We ran HSE06 hybrid DFT on Hf3Co4Al (R-3m) and found that its formation energy from the elements is -0.57 eV/atom.